{"formula": "orthorhombic Mg3S2Se", "sg": "Immm", "xc": "GW (G0W0 from PBEsol)", "theoretical minimum direct energy gap [eV]": 3.416}
{"formula": "trigonal Ba2SnTe3", "sg": "P-3m1", "xc": "DFT-r2SCAN", "theoretical minimum direct energy gap [eV]": 1.696}
{"formula": "Rb2Hg2SnI4", "sg": "I4/mmm", "xc": "DFT-r2SCAN", "remark": "doubtful: the gap is so narrow that the bands may be crossed or inverted", "theoretical minimum direct energy gap [eV]": 0.879}
{"formula": "(10-10) trigonal SnHgS2 surface", "sg": "P-3m1", "case": "12.6 Å thick layer", "xc": "DFT-HSE06", "theoretical minimum direct energy gap [eV]": 1.030}
{"formula": "orthorhombic Sr2HfTe4", "sg": "Pbam", "xc": "HSE12s", "theoretical minimum direct energy gap [eV]": 1.008}
{"formula": "tetragonal Mg2HgZn2Se5", "sg": "I-4m2", "xc": "DFT-HSE06", "theoretical minimum direct energy gap [eV]": 1.856}
{"formula": "(010) monoclinic CaAuBiSe3 surface", "sg": "P21/m", "case": "4.0 Å thick layer", "xc": "DFT-PBEsol", "theoretical minimum direct energy gap [eV]": 1.379}
{"formula": "(11-20) rhombohedral MgPb2Sn2S5 surface", "sg": "R3m", "case": "6.0 Å thick layer", "xc": "DFT (LDA)", "theoretical minimum direct energy gap [eV]": 0.699}